* YNiGa in P-62m: r2SCAN meta-GGA Bader volume averaged over Y sites 15.1 Å^3, Bader volume averaged over Ni sites 18.7 Å^3, Bader volume averaged over Ga sites 19.1 Å^3
* NiPtGa2 in C2/m: r2SCAN meta-GGA gallium 4p occupation number per atom 2.2, EF-referenced center of mass of the occupied Ga 4p partial DOS -4.43 eV
* TlMnF4·H2O in C2/c: r2SCAN+U principal EFG component Vzz at the Tl site 4.27 ×10²¹ V/m², EFG asymmetry (Tl) 0.97, principal EFG component Vzz at the O site -12.9 ×10²¹ V/m², EFG asymmetry (O) 0.78, magnitude of the O quadrupole coupling constant 8.00 MHz, highest O NQR frequency 2.19 MHz
* Cd2OSe in Pnma: r2SCAN meta-GGA L* value 55, CIELAB a* (+ red, − green) 0.00, CIELAB yellow-blue coordinate b* -2, metric chroma C*ab 2
* Pd9Bi2Te in P4/mmm: r2SCAN meta-GGA Bader partial charge averaged over Pd sites -0.17 e, Bader partial charge averaged over Bi sites 0.68 e, Bader partial charge averaged over Te sites 0.20 e
* CaHfZnSb3 in P21/m: r2SCAN+rVV10 Bader partial charge averaged over Ca sites 1.41 e, Bader partial charge averaged over Hf sites 1.54 e, Bader partial charge averaged over Zn sites 0.16 e, Bader partial charge averaged over Sb sites -1.04 e
* BaRuTeO6 in P312: r2SCAN meta-GGA magnitude of the Ru quadrupole coupling constant 206 MHz, highest Ru NQR frequency 61.8 MHz, principal EFG component Vzz at the Te site 5.06 ×10²¹ V/m², EFG asymmetry (Te) 0.00, principal EFG component Vzz at the O site 8.93 ×10²¹ V/m², EFG asymmetry (O) 0.86
* Cd2PdCl8 in C2/m: HSE06 hybrid DFT calculated min. direct gap 2.31 eV, calculated band gap with SOC 2.24 eV